Calculated properties

formula & space group & case & experiment & theory & remark & result \\
\hline
Ba$_2$Au$_2$Sn(010) surface & Immm, No. 71 & thickness t = 12.8 Å & - & HSE & doubtful: it includes the strain energy of another functional's geometry & surface energy 0.4 J/m² \\
CaHf4Zn5 & P4/mmm & (101) surface, 13.0 Å film & - & r²SCAN & - & surface energy 1.8 J/m² \\
Ga$_2$Al$_5$As$_7$ & R3m, No. 160 & neutral vacant As site (site 2 of 7), 42 atoms/cell & - & HSE & - & theoretical widest gap near the Fermi level 0.737 eV; theoretical gap between filled and empty levels 0.000 eV \\
Ca5ZnO6 & C2/m & - & - & r²SCAN & - & theoretical band gap 4.2 eV \\
MgSiO$_3$ ilmenite & - & substitutional Ga impurity at the Mg site, 1 in every 14 substituted & undoped MgSiO3 (enstatite, Pbca): band gap 8.8 eV (300 K, normal-incidence specular reflectance) & DD-RSH-CAM & - & theoretical widest gap near the Fermi level 5.481 eV; theoretical gap between filled and empty levels 3.454 eV; net spin moment of the cell 1 μB; largest spin moment on one atom 0.262 μB \\
WTi$_5$C$_4$Si$_2$ & P3m1, No. 156 & neutral vacant Ti site (site 5 of 5), 48 atoms/cell & - & GGA-PBEsol & - & density of states within about 0.4 eV of the Fermi level 0.328 states/eV per atom \\
La$_4$AsPTe$_2$ & Pmm2, No. 25 & - & - & HSE & - & volume 31 Å³ per atom \\
NbFeNi$_2$ & I4/mmm, No. 139 & - & - & HSEsol & - & magnetic moment 0.6 μB per atom \\
ZrCoSi(100) surface & Pnma, No. 62 & thickness t = 16.0 Å & - & HSE & - & theoretical band gap 0.0 eV \\
Mg$_2$CdZnO$_4$ & P3m1, No. 156 & - & - & r²SCAN+D3(BJ) & - & hole mass (harmonic mean over directions) 1.099 m_e \\
CdHg$_6$ZnSe$_8$ & P$\bar{4}$2m, No. 111 & neutral Hg-on-Se antisite (next to 3 Hg and 1 Zn), 32-atom cell, μ$_i$ = μ$_i$(pure element) & - & r²SCAN & - & formation energy 1.8 eV \\
Y$_7$Au$_2$Te$_2$ & Imm2, No. 44 & substitutional Al impurity at the Au site, 1 in every 6 substituted & - & SCAN+rVV10 & - & density of states within about 0.4 eV of the Fermi level 0.853 states/eV per atom \\
Hf5S3Se5Te2 & P3m1 & - & - & rVV10 & - & density of states within about 0.4 eV of the Fermi level 0.250 states/eV per atom \\
Mg2ZrO4 & C2/m & - & - & r²SCAN & - & volume 13 Å³ per atom \\
Ca$_4$IrZn(001) surface & C2/c, No. 15 & thickness t = 8.2 Å & - & r²SCAN & - & density of states within about 0.2 eV of the Fermi level 0.825 states/eV per atom \\
TiNb$_2$Mo$_3$ & Amm2, No. 38 & - & - & GGA-PBEsol & - & elastic Debye temperature 360.2 K \\
CaRu$_2$As$_2$(100) surface & I4/mmm, No. 139 & thickness t = 4.2 Å & - & GGA-PBEsol & - & work function 4.3 eV \\
LaInO3 & P21/m & neutral La vacancy, 30-atom cell & - & r²SCAN & - & net spin moment of the cell 3 μB; largest spin moment on one atom 0.695 μB \\
Pb$_6$S$_2$Te$_3$Se & C2, No. 5 & - & - & GGA-PBEsol & doubtful: the gap is so narrow that the bands may be inverted & hole mass (harmonic mean over directions) 0.101 m_e \\
Hf$_6$MnP$_2$ & P$\bar{6}$2m, No. 189 & - & - & MS-B86bl & - & magnetic moment 0.2 μB per atom \\
LaRhNiSnAs & P4/nmm, No. 129 & neutral B in an interstitial position, 30-atom cell, μ$_i$ = μ$_i$(pure element) & - & SOGGA & doubtful: it includes the strain energy of another functional's geometry & formation energy 1.0 eV \\
Ni6SbTe2 & I4mm & Br substituting for Te (8-fold site), 1 in 8 & - & GGA-PBEsol & - & density of states within about 0.4 eV of the Fermi level 0.765 states/eV per atom \\
MgY$_2$Au & P4/mmm, No. 123 & - & - & r²SCAN+D3(BJ)-ATM & - & formation energy -0.5 eV per atom \\
Pb$_7$S$_3$Se$_4$ & C2/m, No. 12 & neutral vacant S site (site 2 of 2), 42-atom cell, μ$_i$ = μ$_i$(pure element) & - & GGA-PBEsol & - & formation energy 2.2 eV \\